With r2SCAN+rVV10, we obtain for FeAuSb6 (space group C2/m) an absolute local spin moment on Fe including SOC of 0.74 μ_B and a total spin magnetic moment with spin-orbit coupling of 0.71 μB per formula unit.